Q: What does r2SCAN+rVV10 give for w-AlN:Lu with Lu at 33.3% of cation sites ((0001) thin film under -2% biaxial strain, one quasirandom Al32Lu16N48 supercell) (remark: not checked against measurements)?
A: The static dielectric constant perpendicular to c at fixed strain is 9.13 and the clamped static relative permittivity along the c axis is 11.12.

Q: What does HSE06 give for B-La co-doped wurtzite AlN with 4.17% B and 4.17% La on the cation sites (fully relaxed, single Al44B2La2N48 SQS)?
A: The static dielectric constant perpendicular to c at fixed strain is 8.89 and the clamped static relative permittivity along the c axis is 10.43.